[r²SCAN] cobalt nitride (CoN) (space group F-43m): largest atomic magnetic moment = 1.12 Bohr magnetons, μ_0M = 0.00 T, magnitude of the spin polarization at the Fermi level = 0.00 %, magnetic energy difference ΔE = E_other − E_FM (lowest-energy other order) = -37 meV per magnetic atom
[r²SCAN] magnesium zirconium nitride (MgZr3N) (space group P3m1) (remark: the magnetic order is undecided): largest atomic magnetic moment = 0.11 Bohr magnetons, μ_0M = 0.02 T, magnitude of the spin polarization at the Fermi level = 19 %, magnetic energy difference ΔE = E_other − E_FM (lowest-energy other order) = 0.0 meV per magnetic atom
[r²SCAN] scandium zirconium oxide (Sc3ZrO) (space group P4/mmm): largest atomic magnetic moment = 1.02 Bohr magnetons, μ_0M = 0.00 T, magnitude of the spin polarization at the Fermi level = 0.00 %, magnetic energy difference ΔE = E_other − E_FM (lowest-energy other order) = -35 meV per magnetic atom
[r²SCAN] MnTiN2 (space group P4/mmm): largest atomic magnetic moment = 3.32 Bohr magnetons, μ_0M = 0.00 T, magnitude of the spin polarization at the Fermi level = 0.00 %, magnetic energy difference ΔE = E_other − E_FM (lowest-energy other order) = -39 meV per magnetic atom
[r²SCAN] Ta2Ni3Be (space group P63/mmc) (remark: the magnetic order is undecided): largest atomic magnetic moment = 0.25 Bohr magnetons, μ_0M = 0.19 T, magnitude of the spin polarization at the Fermi level = 16 %, magnetic energy difference ΔE = E_other − E_FM (lowest-energy other order) = 1 meV per magnetic atom
[r²SCAN] manganese iron boride (Mn2Fe3B2) (space group I41/amd): largest atomic magnetic moment = 2.72 Bohr magnetons, μ_0M = 2.01 T, magnitude of the spin polarization at the Fermi level = 19 %, magnetic energy difference ΔE = E_other − E_FM (lowest-energy other order) = 11 meV per magnetic atom
[r²SCAN] Fe6P2H (space group Fm-3m): largest atomic magnetic moment = 2.59 Bohr magnetons, μ_0M = 2.04 T, magnitude of the spin polarization at the Fermi level = 39 %, magnetic energy difference ΔE = E_other − E_FM (lowest-energy other order) = 64 meV per magnetic atom
[r²SCAN] MnFe4CoRh2 intermetallic (space group P4mm): largest atomic magnetic moment = 3.67 Bohr magnetons, μ_0M = 2.19 T, magnitude of the spin polarization at the Fermi level = 26 %, magnetic energy difference ΔE = E_other − E_FM (lowest-energy other order) = 34 meV per magnetic atom
[r2SCAN+rVV10] rocksalt NpTe: largest atomic magnetic moment = 3.96 Bohr magnetons, μ_0M = 0.00 T, magnitude of the spin polarization at the Fermi level = 0.00 %, magnetic energy difference ΔE = E_other − E_FM (lowest-energy other order) = -325 meV per magnetic atom
[r²SCAN] Ca2TbMgMn3As3O3 (space group P4/nmm) (remark: 4f moments left out): largest atomic magnetic moment = 3.81 Bohr magnetons, μ_0M = 0.00 T, magnetic energy difference ΔE = E_other − E_FM (lowest-energy other order) = -520 meV per magnetic atom
[r²SCAN] Zr2Co (space group I4/mcm): largest atomic magnetic moment = 0.87 Bohr magnetons, μ_0M = 0.00 T, magnitude of the spin polarization at the Fermi level = 0.00 %, magnetic energy difference ΔE = E_other − E_FM (lowest-energy other order) = -19.7 meV per magnetic atom
[r²SCAN] zinc manganese oxide (Zn3Mn2O5) (space group Cmc21): largest atomic magnetic moment = 3.91 Bohr magnetons, μ_0M = 0.00 T, magnetic energy difference ΔE = E_other − E_FM (lowest-energy other order) = -122 meV per magnetic atom